Computed values

| Crystal | Space group | Case | Method | Remark | Result |
|---|---|---|---|---|---|
| Sr$_2$RuPt$_3$Ge$_4$ | P$\bar{4}$m2 | - | r2SCAN+rVV10 | - | density of states within about 0.4 eV of the Fermi level 0.399 states/eV per atom |
| Rb4IrO4 | I4/m | (100) surface, 16.3 Å film | HISS | not the ground state; doubtful: it includes the strain energy of another functional's geometry | surface energy 0.47 J/m2 |